At the DFT (r2SCAN) level, a substitutional scandium impurity at the gallium site in 3C-GaP shows a closest scandium–phosphorus distance, charge state 0 of 2.49 Å and a Δr(Sc) from the lattice site, q = 0 of 0.13 Å.